Simulation summary

Crystal; Symmetry; Case; Functional; Result
diindium tritelluride; R-3c, No. 167; -; rMS-RPBEl; density of states within about 0.2 eV of the Fermi level 0.133 states/eV per atom
Ga6RhSr2; P-3m1, No. 164; (10-10) surface plane, d_slab = 20.8 Å; r2SCAN meta-GGA; density of states within about 0.2 eV of the Fermi level 0.382 states/eV per atom
ordered Al0.375In0.625P; C2/m, No. 12; -; GGA-PBEsol; volume 19 Å³/atom
Pd7Te; Fm-3m, No. 225; -; GGA-PBEsol; bulk modulus 184 GPa